Calculated properties

formula, space group, case, method, remark, result
non-crystalline In–Ga–Zn oxide with [In]:[Ga]:[Zn] = 3:1:1, -, "O atom (bonded to 1 In and 2 Ga; 3.19 Å from the defect) at an O vacancy holding one H (charge -1; as H on metal; the missing O was bonded to 3 In and 1 Ga; nearest metals Ga at 1.7 Å, In at 2.4 Å, In at 2.6 Å, In at 2.9 Å and In at 3.4 Å)", r²SCAN, "such values missed their lab check; a learned potential made the glass; it may ionize in a larger cell; metals trap two of the electrons, and in HSE06 such forms are almost never as stable as charge +1; includes a lasting rearrangement of the glass", ¹⁷O QCC (C_Q) 5.01 MHz; electric-field-gradient (EFG) asymmetry η 0.43
bare ruthenium(0001), -, "reaction HfCl4 → HfCl3* + Cl* at a full inhibitor layer of diethyl sulfide (bound by Et2S → C2H5S* + C2H5*; 2.5 per nm²), 1.57 nm² supercell", r2SCAN+rVV10, "not checked against measurements; the inhibitors move aside, over an unknown barrier", "apparent barrier (transition state vs. separated reactants) -0.85 eV; energy barrier with respect to the adsorbed state 0.86 eV; ΔETS, inhibited minus uninhibited surface, each at its best site 1.97 eV; reaction energy with the products still adsorbed, referenced to the separated reactants -0.89 eV"
low-density non-crystalline InGaZnO4 (mass density 5.24 g/cm³), -, "O atom (bonded to 2 In and 1 Ga; 2.82 Å from the defect) at an O vacancy (charge 0; the missing O was bonded to 2 Ga and 2 Zn; nearest metals Ga at 1.5 Å, Ga at 1.6 Å, Zn at 2.5 Å, Zn at 3.3 Å and Zn at 3.6 Å)", HSE06 on r2SCAN geometries, such values missed their lab check; a learned potential made the glass, ¹⁷O QCC (C_Q) 4.83 MHz
bare monoclinic HfO2(-111), -, "O atom (bonded to C, and to Hf of the surface) of intact adsorbed hexafluoroacetylacetone (enol), coverage 0.76 per nm²", PBEsol ΔSCF on r2SCAN+rVV10 geometries, "its lab check passed, but had no case like this; at best metastable, as a reacted form is lower", O 1s XPS binding energy referred to the vacuum level of the surface before adsorption and calibrated to a single measured peak 536.90 eV; ΔBE(O 1s) vs. the substrate peak 1.25 eV
scandium trialuminide, "Pm-3m, No. 221", "random distribution of aluminum vacancies, c = 5.8/100 per lattice site, or 8% relative to Al sites only", GGA-PBEsol, -, shortest Sc–Sc distance 3.94 angstrom; closest Sc···Al contact 2.79 angstrom; shortest Al–Al distance 2.76 angstrom
a 4-atom Mn cluster on bare AlN(10-10), -, unreacted with the surface, GGA-PBEsol, the same calculation in r2SCAN+rVV10 missed its lab check; its magnetic state differs between methods; the flat form isn't level, energy of the heaped or upright form less the flat-lying form 0.77 eV
a-Al2O3 with a surface OH coverage of 7.2 per nm², -, "tetrakis(dimethylamido)hafnium adsorbed on a full inhibitor layer of acetic acid (bound by AcOH + OH* → C2H3O2* + H2O; 5.4 per nm²), less one molecule per cell,, 1.11 nm² supercell", r2SCAN+rVV10, not checked against measurements; one patch of a glass that a learned potential made; the reference layer relaxed to a lower form; the slab has a lower form, "adsorption energy for molecular (undissociated) adsorption, negative if favorable -1.06 eV"
N on O's site in amorphous In-Ga-Zn oxide (In:Ga:Zn = 1:1:2), -, "charge -1, as a nitride ion, with N bonded to Ga at 1.91 Å, Ga at 1.92 Å, Zn at 1.98 Å, Zn at 2.02 Å", r²SCAN, a learned potential made the glass, "maximum harmonic wavenumber ν̃_max of the defect atoms, host held fixed 640 1/cm; AIM charge q(N) of that atom -1.59 e"
"dissociative electron ionisation of an isolated GeF2Cl molecule giving neutral GeF2, Cl⁺ and 2 outgoing electrons", -, -, r2SCAN-D4//ωB97X-D3(BJ), not checked against measurements, thermodynamic energy threshold E_thr at 0 K 14.89 eV
OH-terminated amorphous SiO2 (4.1 OH nm⁻²), -, "band of the antisymmetric Si-C stretch of CH3 bonded to Si (mixed with the rock of CH3 bonded to Si; skeletal bend at Si bonded to two C, N and O; one mode per cell) at the reacting site before the step O-H* + O-SiMe2(NMe2)* → (O)2SiMe2* + HNMe2 (earlier: SiMe2(NMe2)2 binds at O-H and loses NMe2 as HNMe2), cell area 1.5 nm²", r2SCAN+rVV10, "not checked against measurements; one small patch, and a learned potential made the glass", IR intensity per cell with the field normal to the surface 0.0 km/mol
"t-Hf0.5Zr0.5O2 (112) slab in vacuum (P42/nmc, 7 cation layers)", -, "indexed with a = 3.6 Å, b = 3.6 Å, c = 5.2 Å, alternating Hf/Zr layers, no adsorbates", one-shot HSE06 on r2SCAN+rVV10 orbitals and geometries, "not checked against measurements; the film left that phase as it relaxed, and what it became depends on the search", "surface excess energy per unit area relative to the parent crystal, averaged over both sides 1.478 J/m^2; ΔE_tot w.r.t. the bulk P21/c phase 609.3 meV per cation"
"SiMe3(NMe2) adsorbed on Si(111), with one H on each top Si atom", -, "adsorbed as the whole molecule, 0.87 per square nanometre", RPA+rSE@PBEsol//r2SCAN+rVV10, not checked against measurements, "adsorption energy, defined as E(adsorbate/surface) − E(surface) − E(free adsorbate) -0.37 eV"
TiRuP, "P-62m, No. 189", relaxed using the r2SCAN functional, r2SCAN + spin-orbit coupling + Boltzmann transport with a constant mean free path, the same calculation in r2SCAN missed its lab check; so anisotropic that a polycrystal's value can lie far from the mean, Hall carrier density at 295 K from the absolute value of the average Hall coefficient 1.50 ×10²² cm⁻³; μH(295 K) per nm of mean free path 2.71 cm2/V·s
regular Zn–O bond near the interface between amorphous InGaZnO4 and amorphous HfO2 on top of it, -, "0.4 Å into the amorphous HfO2 from interface 1, total charge 0, reaction: Zn-O + H2 → Zn-H + H-O", r2SCAN+rVV10, one path at one site in one model; the reactants have a lower arrangement; not checked against measurements, energy of the initial state with respect to the neutral site plus free H2 1.33 eV
tungsten substituting for indium together with added hydrogen near the amorphous Al2O3/amorphous In3GaZn2O8 interface, -, "d_int = 0.3 Å (in a-In3GaZn2O8, from interface #1)", r²SCAN, one site in one model; shallow levels aren't counted, stable charge state across the a-In3GaZn2O8 band gap 4 e
SiH3N(CH3)2 + Al(CH3)2Cl → SiH2ClN(CH3)2 + AlH(CH3)2 (gas-phase ligand exchange), -, -, ωB97X-D3(BJ), -, length of the reacting Si–H bond in the first reactant 1.49 angstrom; Si–H Mayer bond order in the first reactant (reacting bond) 0.95; Hirshfeld partial charge on the Si atom of the first reactant 0.34 e; Al–Cl interatomic distance for the bond undergoing reaction in the second reactant 2.11 angstrom; MBO of the reacting Al–Cl bond in reactant 2 1.14; Al Hirshfeld charge (reactant 2) 0.58 e